Simulation summary

Si(111):H with one H per top Si, etch step (*Si)3SiH + H(g) → (*Si)2SiH2 + *Si• (H• breaking the Si-Si back bond), 1.15 nm² cell
functional: r2SCAN+rVV10
length of the Si–H bond formed in the reaction, in the product geometry: 1.51 Å